crystal & symmetry & functional & remark & energy per atom referenced to the P63/m structure [meV atom⁻¹] \\
\hline
willemite-II silicon nitride & - & DFT (LDA) & doubtful: it includes the strain energy of another functional's geometry & 79.61 \\
Ge$_3$As$_4$ & I$\bar{4}$3d & rSCAN & doubtful: it includes the strain energy of another functional's geometry & -44.21 \\
Ge$_3$N$_4$ (germanium(IV) nitride) & I$\bar{4}$3d & DFT (PBE) & doubtful: it includes the strain energy of another functional's geometry & 57.17 \\
Sn$_3$N$_4$ (tin(IV) nitride) & I$\bar{4}$3d & vdW-DF2 & doubtful: it includes the strain energy of another functional's geometry & 8.93 \\
Sn$_3$As$_4$ & I$\bar{4}$3d & PBE+D3(BJ) & doubtful: it includes the strain energy of another functional's geometry & -84.86 \\